First-principles data

| Crystal | Space group | Functional | Remark | Result |
|---|---|---|---|---|
| C10H5ClO3 | P-1, no. 2 | r2SCAN+rVV10 | - | average atomic basin volume of carbon from Bader analysis 9.0 Å^3; average atomic basin volume of hydrogen from Bader analysis 5.8 Å^3; average atomic basin volume of oxygen from Bader analysis 16.4 Å^3; average atomic basin volume of chlorine from Bader analysis 29.9 Å^3 |
| CaLa3Ir8 | R3m, no. 160 | r²SCAN | - | principal EFG component Vzz at the Ca site -0.07 ×10²¹ V/m²; asymmetry parameter η of the Ca EFG tensor 0.00; magnitude of e²qQ/h at the Ca site 0.071 MHz; highest-frequency Ca NQR line 0.015 MHz |
| HfNiAs | Pnma | r²SCAN | - | Fermi-level density of states 0.44 per eV per atom |
| TlCeCr2O8 | C2/m, no. 12 | r2SCAN+U | - | principal EFG component Vzz at the Tl site -10.4 ×10²¹ V/m²; asymmetry parameter η of the Tl EFG tensor 0.17; principal EFG component Vzz at the Cr site -1.68 ×10²¹ V/m²; asymmetry parameter η of the Cr EFG tensor 0.86; magnitude of e²qQ/h at the Cr site 6.09 MHz; highest-frequency Cr NQR line 3.40 MHz |
| La2Au4SnSb | P-3m1, no. 164 | r²SCAN | metallic, and in good metals electrons carry most of the heat | Pugh's ratio B/G 3.74; compressional wave velocity 3.21 km s⁻¹; speed of sound (transverse waves) 1.43 km s⁻¹; vm 1.61 km s⁻¹; Debye temperature (ΘD) 166 K; amorphous limit of the lattice thermal conductivity 0.40 W/m-K |
| InTaSe2 | P-6m2, no. 187 | r²SCAN | metallic, and in good metals electrons carry most of the heat | Pugh's ratio B/G 2.08; compressional wave velocity 3.20 km s⁻¹; speed of sound (transverse waves) 1.73 km s⁻¹; vm 1.93 km s⁻¹; Debye temperature (ΘD) 200 K; amorphous limit of the lattice thermal conductivity 0.45 W/m-K |
| Pd8Ga2P | P4/mmm, no. 123 | r²SCAN | metallic, and in good metals electrons carry most of the heat | Pugh's ratio B/G 2.97; compressional wave velocity 4.97 km s⁻¹; speed of sound (transverse waves) 2.40 km s⁻¹; vm 2.69 km s⁻¹; Debye temperature (ΘD) 327 K; amorphous limit of the lattice thermal conductivity 0.90 W/m-K |
| Na2PbP2O7 | P-1, no. 2 | r2SCAN shifted to the HSE06 gap+SOC | - | direct absorption edge (α = 1 μm⁻¹) 5.31 eV; calculated onset energy in excess of the band gap Eg 0.02 eV; direct absorption edge (α = 10 μm⁻¹) 5.47 eV; direct-transition absorption coefficient α(589 nm) 0.00 per μm; limiting efficiency of a 0.5-micrometre-thick solar cell based on the direct absorption spectrum 0.0 % |